RPBE//rev-vdW-DF2 run on the reaction Ru(cyclo[C(CH(CH2)(CH3))CHCHC(CH3)CHCH])* → Ru* + cyclo[C(CH(CH2)(CH3))CHCHC(CH3)CHCH]* on Ru(10-15) (remark: the barrier may be far too high, as the path may not begin at the reactant's lowest pose) finished: activation barrier from the adsorbed reactant = 1.14 eV